Task: estimate the one-shot HSE06 on r²SCAN+rVV10 orbitals and geometries result for an unsupported 6-cation-layer slab model of the rutile (P42/mnm) TiO2 (101) surface (2×1 supercell, 2 × (O adsorbed as peroxide) per 50 Å² cell on each surface) (remark: not checked against measurements; these methods wrongly put other TiO2 phases below rutile).
Answer: energy with respect to bulk rutile (P42/mnm) and gas-phase O2 at 0 K 377.6 meV per cation